Formula & Space group & Method & Remark & Formation energy per atom [eV/atom] \\
\hline
Ta2SiGe & Immm & DFT (PBEsol) & doubtful: it includes the strain energy of another functional's geometry & -0.2 \\